{"compound": "Ba2Zr6O13", "space_group": "C2/m", "system": "neutral barium-on-zirconium antisite defect (Ba_Zr) (site 2 of 3), pure-element reservoirs, 42-atom supercell", "method": "HSE06", "remark": "doubtful: it includes the strain energy of another functional's geometry", "defect formation energy [eV]": -0.61}
{"compound": "CaSiF6", "space_group": "Fm-3m", "system": "neutral silicon vacancy (V_Si), pure-element reservoirs, 32-atom supercell", "method": "HSE06", "remark": "doubtful: it includes the strain energy of another functional's geometry", "defect formation energy [eV]": 22.95}
{"compound": "Sr8AuAs5", "space_group": "I-4", "system": "neutral As vacancy (site 2 of 2), 28-atom cell, from the pure elements", "method": "HSE06", "remark": "doubtful: it includes the strain energy of another functional's geometry", "defect formation energy [eV]": 3.33}
{"compound": "Ti4Ir3", "space_group": "P-1", "system": "neutral titanium vacancy (V_Ti) (site 5 of 5), Ti-rich environment, 28 atoms per supercell", "method": "PBEsol", "defect formation energy [eV]": 2.70}
{"compound": "Ca4ZnAl", "space_group": "P4/mmm", "system": "neutral Zn vacancy, 24-atom cell, from the pure elements", "method": "LDA", "remark": "doubtful: it includes the strain energy of another functional's geometry", "defect formation energy [eV]": 1.05}
{"compound": "InAl5P3As3", "space_group": "P3m1", "system": "neutral indium-on-aluminum antisite defect (In_Al) (site 3 of 5), pure-element reservoirs, 36-atom supercell", "method": "r2SCAN", "defect formation energy [eV]": 1.12}
{"compound": "Cu7In", "space_group": "Fm-3m", "system": "neutral In vacancy, 32-atom cell, In-rich", "method": "PBEsol", "remark": "doubtful", "defect formation energy [eV]": 1.11}
{"compound": "NbRuFePt", "space_group": "Pmmm", "system": "neutral Ru-on-Nb antisite, 32-atom cell, from the pure elements", "method": "PBEsol", "defect formation energy [eV]": 2.04}
{"compound": "Ba3YSb3", "space_group": "C2/c", "system": "neutral yttrium vacancy (V_Y), pure-element reservoirs, 28-atom supercell", "method": "PET-MAD-S 1.6 (machine-learned potential)", "defect formation energy [eV]": 4.22}
{"compound": "Nb6FeSn2", "space_group": "P31m", "system": "neutral tin-on-niobium antisite defect (Sn_Nb) (14-fold site), pure-element reservoirs, 27-atom supercell", "method": "SOGGA", "remark": "doubtful: it includes the strain energy of another functional's geometry", "defect formation energy [eV]": 0.11}
{"compound": "MnFe2Pt2Ni5", "space_group": "C2/m", "system": "neutral Pt-on-Ni antisite (next to 4 Fe, 3 Mn, 4 Ni and 1 Pt), 30-atom cell, from the pure elements", "method": "HSE06", "remark": "doubtful: it includes the strain energy of another functional's geometry", "defect formation energy [eV]": -0.43}
{"compound": "ReCl2Br2", "space_group": "Immm", "system": "neutral chlorine-on-bromine antisite defect (Cl_Br) (site 1 of 2), pure-element reservoirs, 30-atom supercell", "method": "rVV10", "defect formation energy [eV]": -0.24}
{"compound": "CrFe2Ni5", "space_group": "I4/mmm", "system": "neutral Fe-on-Cr antisite, 32-atom cell, from the pure elements", "method": "PET-OMat-S (machine-learned potential)", "defect formation energy [eV]": -0.43}
{"compound": "TaRhNi2", "space_group": "Amm2", "system": "neutral nickel vacancy (V_Ni) (site 1 of 3), pure-element reservoirs, 32-atom supercell", "method": "HSE06", "remark": "doubtful: it includes the strain energy of another functional's geometry", "defect formation energy [eV]": 2.06}
{"compound": "NaMg2AlS4", "space_group": "I-42m", "system": "neutral sodium vacancy (V_Na), pure-element reservoirs, 64-atom supercell", "method": "r2SCAN", "defect formation energy [eV]": 3.99}
{"compound": "ordered Ga0.75Al0.25As0.125Sb0.875", "space_group": "P3m1", "system": "neutral gallium vacancy (V_Ga) (site 2 of 6), pure-element reservoirs, 48-atom supercell", "method": "MACE-MPA-0+D3(BJ) (machine-learned potential)", "defect formation energy [eV]": 1.66}
{"compound": "Ga4Al4As7Sb", "space_group": "Cm", "system": "neutral Al vacancy (site 4 of 4), 32-atom cell, from the pure elements", "method": "r²SCAN+rVV10", "remark": "doubtful: it includes the strain energy of another functional's geometry", "defect formation energy [eV]": 3.93}
{"compound": "AgInHfS4", "space_group": "Imma", "system": "neutral hafnium vacancy (V_Hf), pure-element reservoirs, 56-atom supercell", "method": "MS-B86bl", "remark": "doubtful: it includes the strain energy of another functional's geometry", "defect formation energy [eV]": 8.58}
{"compound": "Ca5Zn2Al", "space_group": "Fmmm", "system": "neutral Al-on-Zn antisite, 32-atom cell, from the pure elements", "method": "PBEsol", "defect formation energy [eV]": 0.13}
{"compound": "ScCu4ZnAl2", "space_group": "P4/mmm", "system": "neutral copper vacancy (V_Cu), pure-element reservoirs, 32-atom supercell", "method": "PET-OMAD-S (machine-learned potential)", "defect formation energy [eV]": 0.53}
{"compound": "KLiPdCl6", "space_group": "P312", "system": "neutral argon interstitial (Ar_i), pure-element reservoirs, 27-atom supercell", "method": "revTPSS", "remark": "doubtful: it includes the strain energy of another functional's geometry", "defect formation energy [eV]": 0.58}
{"compound": "ordered In0.75Ga0.25Sb", "space_group": "I-42m", "system": "neutral indium vacancy (V_In) (site 2 of 2), pure-element reservoirs, 40-atom supercell", "method": "r²SCAN+D3(BJ)-ATM", "remark": "doubtful", "defect formation energy [eV]": 2.56}
{"compound": "Sr2Ag3AlSn4", "space_group": "P-4m2", "system": "neutral silver vacancy (V_Ag) (5-fold site), pure-element reservoirs, 30-atom supercell", "method": "PBEsol", "defect formation energy [eV]": 0.55}
{"compound": "Ca3Mg7Ag4", "space_group": "C2/m", "system": "neutral magnesium vacancy (V_Mg) (site 3 of 4), pure-element reservoirs, 42-atom supercell", "method": "HSE06", "remark": "doubtful: it includes the strain energy of another functional's geometry", "defect formation energy [eV]": 0.93}